Computed values

Q: What does TASK on r2SCAN+rVV10 geometries give for a short-circuited W(110)/Hf0.5Zr0.5O2(001)/W(110) capacitor with a polar Pca2_1 film (8 cation planes thick, ordered alloy, bcc W strained to fit the film, abrupt single-domain model, polarization counted from cubic fluorite, with 1/2 O removed and 1/2 N added for each outermost cation at its top interface, polarized toward the top interface) (remark: not checked against measurements)?
A: The shift in the top-electrode electron injection barrier, referenced to the stoichiometric interface is -0.74 eV.